DFT results

Sb3Zr5 (P63/mcm), neutral antisite antimony on the zirconium sublattice (5-fold site), supercell of 48 atoms, under antimony-rich conditions
functional: SCAN+rVV10
remark: doubtful: it includes the strain energy of another functional's geometry
ΔE_f: -1.75 eV

C2N4NbTi5 (P3m1), neutral missing nitrogen atom (site 1 of 4), supercell size: 48 atoms, reference: pure elements
functional: GGA-PBEsol
ΔE_f: 2.23 eV